Simulation summary

compound & symmetry & case & theory & theoretical energy gap [eV] \\
\hline
MoIr$_5$ (110) & C2/m & 10.4 Å thick layer & rev-vdW-DF2 & 0.00 \\
TiTaCN & R3m & (11-20) surface, 4.6 Å film & DFT-HSE06 & 0.00 \\